Computed values

O vacancy decorated with 2 H atoms near the amorphous HfO2/amorphous InGa3Zn2O8 interface, 6.3 Å into the a-InGa3Zn2O8 from interface 1 by HISS (remark: one site in one model; the glass itself may hold the carrier; the passivant doesn't stay bonded at the defect; a nearby site is lower; a lower state of another sort isn't counted; the defect moves or rebonds away from this site; includes a wider rearrangement of the stack; the same calculation in HSE06 missed its lab check) -> transition level above valence band of amorphous InGa3Zn2O8 (+4/+2) 2.85 eV